DFT results

- C22H32NiO4P2S4 (P-1, no. 2): r²SCAN+rVV10 electron DOS effective mass 14 mₑ, electron effective density of states (Nc) at 300 K 1.3e+21 cm^-3, CB1–CB2 separation 1.09 eV, hole DOS effective mass 24 mₑ, Nv at 300 K 2.9e+21 cm^-3, ΔE(VB1–VB2) 0.03 eV
- Sc5Mg2Pd2Au (P4/mbm, no. 127): r²SCAN computed band gap 0.00 eV
- half-Heusler MgCuSn: r²SCAN elastic tensor component C11 124 GPa, elastic tensor component C12 48.1 GPa, elastic tensor component C44 40.3 GPa
- Na2SiN2 (Ibam, no. 72): r²SCAN computed smallest valence-to-conduction band separation at the same k-point 3.18 eV
- C10H12CoN2O8P2 (P-1, no. 2): r²SCAN+rVV10 EFG tensor eigenvalue Vzz for Co -9.60 ×10²¹ V/m², ηQ(Co) 0.82, magnitude of e²qQ/h at the Co site 97.5 MHz, highest ν_NQR(Co) 19.4 MHz
- Ac2ReO5 (I4/m, no. 87): r²SCAN shifted to the HSE06 gap computed absorption threshold measured from the band-gap energy 0.05 eV, threshold energy for direct absorption of 10 per micrometer 3.95 eV, α_dir(589 nm) 0.00 per μm, η_max of an ideal 0.5 μm thick solar cell (direct transitions only) 13.7 %
- Pd8GaAs2 (Immm, no. 71): r²SCAN worst-axis ρ0λ 20.7 ×10⁻¹⁶ Ω m²
- Na4BaBi2 (R-3m, no. 166): r²SCAN shifted to the HSE06 gap + spin-orbit coupling computed absorption threshold measured from the band-gap energy 0.23 eV, threshold energy for direct absorption of 10 per micrometer 1.51 eV, α_dir(589 nm) 38 per μm, η_max of an ideal 0.5 μm thick solar cell (direct transitions only) 0.6 %